DFT results

[DFT-LDA] NiPSe3 (#12), pressurized to 4.5 GPa: electronic density of states near the Fermi level (within about 0.2 eV) = 0.682 states/eV per atom
[GGA-PBEsol] Co2Sn2Th (#129), AFM, alternating (110) planes: electronic density of states near the Fermi level (within about 0.2 eV) = 0.889 states/eV per atom, spin polarization P close to the Fermi level = 2.56 %, largest atomic spin magnetic moment = 0.668 μ_B, energy relative to the ferromagnetically initialized state = 0.00 meV per Co atom
[revPBE] AgSn (#166): electronic density of states near the Fermi level (within about 0.2 eV) = 0.327 states/eV per atom
[RPBE] TaNbC2 (P4/mmm): electronic density of states near the Fermi level (within about 0.2 eV) = 0.344 states/eV per atom, mean Fermi speed = 8.456 10⁵ m/s, isotropic shear modulus μ (Hill approximation) = 195.3 GPa, polycrystalline Young's modulus (Hill) = 483.3 GPa, second-order elastic constant C11 = 551.6 GPa, second-order elastic constant C12 = 218.8 GPa